crystal & space group & system & functional & remark & result \\
\hline
Cu2Ti3CrS8 & R-3m & Te substituting for S (next to 1 Cu and 3 Ti), 1 in 16 & r2SCAN+rVV10 & not the ground state & density of states within about 0.4 eV of the Fermi level 0.388 states/eV per atom; largest spin moment on one atom 2.849 μB \\
Hf$_{6}$O & No. 148 & - & BLYP & - & density of states within about 0.4 eV of the Fermi level 0.610 states/eV per atom \\
V$_{5}$Se$_{4}$ & No. 87 & Pb on the vanadium site ($\mathrm{Pb_{V}}$) (7-fold site), 1 in every 15 substituted & r²SCAN & - & density of states within about 0.4 eV of the Fermi level 0.526 states/eV per atom \\
Ti$_{4}$Ir$_{3}$ & No. 2 & neutral Ir vacancy (VIr) (site 2 of 3), 28-site supercell & DFT-LDA & - & density of states within about 0.4 eV of the Fermi level 0.834 states/eV per atom \\
Sr$_{2}$In$_{2}$Bi$_{2}$As & No. 12 & - & HSE & - & density of states within about 0.4 eV of the Fermi level 0.276 states/eV per atom \\
YZrN$_{2}$ & No. 123 & neutral Zr on the Y site (ZrY), 32-site supercell & mBEEF & - & density of states within about 0.4 eV of the Fermi level 0.247 states/eV per atom \\
HfTaCrN$_{3}$ & No. 12 & - & GGA-PBEsol & - & density of states within about 0.4 eV of the Fermi level 0.415 states/eV per atom; spin polarisation near the Fermi level -3.71 %; shear modulus (Hill average) 141.1 GPa; Young's modulus (Hill average) 363.0 GPa; highest zone-centre vibration of the computed cell 688.6 cm⁻¹; largest spin moment on one atom 1.946 μB \\
La$_{4}$PtSeS$_{2}$ & No. 10 & P on the S site (PS) (site 1 of 2), 1 in every 8 substituted & GGA-PBEsol & - & density of states within about 0.4 eV of the Fermi level 0.646 states/eV per atom \\
Y4Ir3Au & P4/mmm & - & MS2 & - & density of states within about 0.4 eV of the Fermi level 0.451 states/eV per atom \\
WCrCo2 & P4/mmm & Hf substituting for W, 1 in 8 & r²SCAN & - & density of states within about 0.4 eV of the Fermi level 0.838 states/eV per atom \\
IrRhIn$_{2}$ & No. 123 & neutral In on the Rh site (InRh), 32-site supercell & GGA-PBEsol & - & density of states within about 0.4 eV of the Fermi level 0.491 states/eV per atom \\
Ti$_{2}$IrPdCu$_{2}$Al$_{2}$ & No. 115 & - & HSE & - & density of states within about 0.4 eV of the Fermi level 0.405 states/eV per atom \\
IrGa$_{4}$Al & No. 140 & - & HSE & - & density of states within about 0.4 eV of the Fermi level 0.284 states/eV per atom \\
Ti$_{2}$InN & No. 194 & Nb on the In site (NbIn), 1 in every 8 substituted & GGA-PBEsol & - & density of states within about 0.4 eV of the Fermi level 0.580 states/eV per atom \\
Sc$_{3}$ZrO & No. 8 & neutral Zr vacancy (VZr) (12-fold site), 30-site supercell & DFT-LDA & - & density of states within about 0.4 eV of the Fermi level 1.125 states/eV per atom \\
TaNi$_{7}$ & No. 187 & neutral N interstitial ($\mathrm{N_{i}}$), 24-site supercell & r²SCAN & - & density of states within about 0.4 eV of the Fermi level 1.093 states/eV per atom \\